First-principles data

Task: estimate the rev-vdW-DF2 result for TiH(NH2) adsorbed on N/Ti-terminated TiN(100).
Answer: shortest bond from adsorbate Ti to surface N 1.86 Å, shortest bond from adsorbate Ti to surface Ti 2.87 Å, shortest bond from adsorbate H to surface Ti 1.96 Å, shortest bond from adsorbate N to surface Ti 2.25 Å, Ti-H bond length within the adsorbate 1.89 Å and Ti-N bond length within the adsorbate 2.04 Å